Within r²SCAN, ZnO (hexagonal, P63mc) with 2.78% V occupancy on the Zn site (1.2×10²¹ cm⁻³) (periodic dopants in the neutral charge state, lattice vectors of the r2SCAN-relaxed undoped host, spin-orbit effects omitted) (remark: not checked against measurements) is found to have a mean energy of the lowest majority-spin V d level in the conduction band (above the valence band edge) of 1.40 eV, a bottom of the lowest majority-spin V d level in the conduction band (above the valence band edge) of 1.38 eV, a top of the lowest majority-spin V d level in the conduction band (above the valence band edge) of 1.42 eV, a filling of the lowest majority-spin V d level in the conduction band of 100 % and a share on V of the lowest majority-spin V d level in the conduction band of 81 %.